{"formula": "amorphous In-Ga-Zn-O (In:Ga:Zn = 1:3:6)", "case": "O atom (bonded to 1 Ga and 3 Zn at 1.87 to 2.05 Å), defect-free, quenched sample 8", "xc": "DFT-r2SCAN", "remark": "such values missed their lab check; a learned potential made the glass", "quadrupole coupling C_Q of ¹⁷O [MHz]": 2.41, "field-gradient asymmetry η": 0.89}
{"formula": "single interstitial Ag atom in a-Ta2O5", "case": "Fermi level at mid-gap", "xc": "HSE06 on r2SCAN geometries", "remark": "not checked against measurements; a learned potential made the glass", "most stable charge state [e]": 1}
{"formula": "gaseous PCl2(NiPr2)⁻", "case": "doublet, anion of: dichloro(diisopropylamino)phosphine", "xc": "ωB97X-D3(BJ)", "Hirshfeld charge on the P atom [e]": 0.14, "least positive Hirshfeld charge on one Cl atom [e]": -0.46, "most positive Hirshfeld charge on one Cl atom [e]": -0.45, "Hirshfeld charge on the diisopropylamido ligand [e]": -0.24, "Hirshfeld spin population on the P atom": 0.70, "Hirshfeld spin population on each Cl atom": 0.09}
{"formula": "CaF2", "sg": "Fm-3m", "case": "Y on Ca's site next to a vacancy of F, in its lowest form at each charge", "xc": "DFT-HSE06", "remark": "the supercell may bias an open shell's anisotropy; not checked against measurements", "slope of the formation energy with tensile biaxial strain in the (001) plane (charge -1, Fermi level at the valence band top, minimum over orientations) [meV/%]": -75, "slope of the formation energy with tensile biaxial strain in the (001) plane (charge -1, Fermi level at the valence band top, maximum over orientations) [meV/%]": -71, "slope of the formation energy with tensile strain under uniaxial stress along [110] (charge -1, Fermi level at the valence band top, minimum over orientations) [meV/%]": -22, "slope of the formation energy with tensile strain under uniaxial stress along [110] (charge -1, Fermi level at the valence band top, maximum over orientations) [meV/%]": -15}
{"formula": "orthorhombic Ni2 Si1", "sg": "Pnma", "case": "Cl bound to the Si vacancy, Cl next to 9 Ni, including the vacancy's formation, Cl taken from HCl with release of H2, removed Si referred to the pure element", "xc": "RPBE on rescaled r2SCAN geometries", "remark": "not checked against measurements", "solution energy (without zero-point energy) [eV]": 4.71, "solution energy (with zero-point energy from r2SCAN) [eV]": 4.70}
{"formula": "Cl-adsorbed InP(110) (θ = 5.4 Cl/nm², initially adsorbate-free surface)", "case": "removal of one surface atom as InCl3(g), 1.47 nm² cell", "xc": "RPBE//r2SCAN+rVV10", "remark": "not checked against measurements; a rebuilt layer, which a real surface needn't reach; an upper bound", "removal energy (at the easiest site found, with any ligands taken from the surface) [eV]": 2.40}
{"formula": "am-InGaZnO4 with a surface OH concentration of 6.9 per nm²", "case": "C atom (in C4H13N2OTi; bonded to 3 H and N; one of 4 alike) of the adsorbed product of the step O-Ti(NMe2)3* + H2O → O-Ti(NMe2)2(OH)* + HNMe2 (earlier: Ti(NMe2)4 binds at O-H and loses NMe2 as HNMe2), coverage 0.86 per nm²", "xc": "PBEsol ΔSCF on r2SCAN+rVV10 geometries", "remark": "its lab check passed, but had no case like this; one small patch, and a learned potential made the glass; the surface is metastable, as it has a lower form; the product may have lower forms", "core-level C 1s binding energy (from the vacuum level of the adsorbate-free surface, calibrated to one measured line) [eV]": 290.42}
{"formula": "Si0.5Ge0.5(100)-(2×1) slab with every dimer atom bonded to a single Cl", "case": "etch step (*Ge)2(*GeCl)SiCl + Cl(g) → (*Ge)2SiCl2 + *GeCl• (Cl• breaking the Si-Ge dimer bond, from the Si side), at a site where one Si atom starts bonded to Cl at 2.04, Ge at 2.38, Ge at 2.39, Ge at 2.46 Å, 1.22 nm² cell", "xc": "HSE06-D3(BJ)//r2SCAN+rVV10", "remark": "this method missed its lab check on barriers; its electronic state is in doubt; one random arrangement of the alloy; semilocal DFT tends to lower or remove radicals' barriers; without the halogen atom's spin-orbit coupling", "transition-state energy (relative to the separated reactants) [eV]": -1.41}
{"formula": "oxidation of the Ge–H bond in the germanium cluster model GeH2(GeH3)-H by ClO⁻ in water", "case": "3 further explicit waters, etchant at 1 mol/L, one-step oxidation", "xc": "ωB97M-V/C-PCM//B3LYP-D4", "remark": "this method missed its lab check; the change with temperature is unreliable; B3LYP-D4 and ωB97M-V disagree, so the saddle may be misplaced; only the oxidant's O transfer was searched, and its Cl transfer may be much faster; ωB97M-V's barriers for Ge and SiGe are far above those from measured etch rates", "log10 of the Eyring rate per bond in s⁻¹ (80 °C, 1 mol/L of etchant)": -9.5}
{"formula": "bare Nb(110)", "case": "reaction H2O → OH* + H* (dissociative adsorption), 1.23 nm² cell", "xc": "rev-vdW-DF2//r2SCAN+rVV10", "remark": "r2SCAN+rVV10 missed its lab check on barriers", "activation barrier (from the adsorbed state) [eV]": 0.18, "transition-state energy (relative to the separated reactants) [eV]": -0.50, "reverse barrier [eV]": 2.40}
{"formula": "reaction O2* → 2 O* on Al-terminated D023-ZrAl3(110)", "xc": "r2SCAN+rVV10//rev-vdW-DF2", "remark": "the same calculation in rev-vdW-DF2 missed its lab check; it probably has a faster way to split; no saddle, as the path falls straight to the products; a reactant or product has no intact minimum", "energy of the proposed path's top relative to the gas-phase reactant [eV]": -3.20}
{"formula": "orthorhombic Si1 Ti1", "sg": "Pnma", "case": "vacancy-mediated Os diffusion, on Ti's site, paired with a vacancy of Ti, axes b < c < a", "xc": "DFT-r2SCAN", "remark": "not checked against measurements", "solute-vacancy binding energy (positive if they attract) [eV]": 0.58}